{"compound": "rhombohedral Hg3(BO3)2", "space_group": "R-3c", "system": "(11-20) surface plane", "method": "r2SCAN+rVV10", "semilocal ionisation potential IP = E_vac − E_V [eV]": 7.48, "EA (semi-local DFT) [eV]": 4.55}
{"compound": "orthorhombic HgCd2SeS2", "space_group": "Imm2", "system": "(100) surface plane, against: water", "method": "r2SCAN+rVV10", "semilocal ionisation potential IP = E_vac − E_V [eV]": 6.01, "EA (semi-local DFT) [eV]": 5.36}
{"compound": "orthorhombic HfO2 (hafnium oxide)", "space_group": "Pbcn", "system": "(010) surface plane", "method": "r2SCAN meta-GGA", "semilocal ionisation potential IP = E_vac − E_V [eV]": 7.63, "EA (semi-local DFT) [eV]": 2.33, "experiment": "HfO2 (phase not stated): electron affinity 2.7 eV"}
{"compound": "monoclinic GeSiSe3", "space_group": "C2/m", "system": "(201) surface plane", "method": "r2SCAN+rVV10", "semilocal ionisation potential IP = E_vac − E_V [eV]": 5.68, "EA (semi-local DFT) [eV]": 4.68}
{"compound": "melilite-type Ba2CdGe2O7", "system": "(001) surface plane, atoms: as cut", "method": "r2SCAN+rVV10", "semilocal ionisation potential IP = E_vac − E_V [eV]": 1.92, "EA (semi-local DFT) [eV]": -1.54}
{"compound": "Ba3ZnO4", "space_group": "Pnma", "system": "(010) surface", "method": "r2SCAN+rVV10", "remark": "from the mean of two faces 0.9 eV apart; about 0.4 eV less on a face of like energy", "semilocal ionisation potential IP = E_vac − E_V [eV]": 3.22, "EA (semi-local DFT) [eV]": -0.24}
{"compound": "ZnBeO2", "space_group": "Pna21", "system": "(100) surface", "method": "r2SCAN+rVV10", "remark": "about 0.5 eV more on a face of like energy", "semilocal ionisation potential IP = E_vac − E_V [eV]": 6.70, "EA (semi-local DFT) [eV]": 3.20}
{"compound": "monoclinic CuGa2AsSe2", "space_group": "Cm", "system": "(51-2) surface plane", "method": "r2SCAN+rVV10", "semilocal ionisation potential IP = E_vac − E_V [eV]": 4.91, "EA (semi-local DFT) [eV]": 4.31}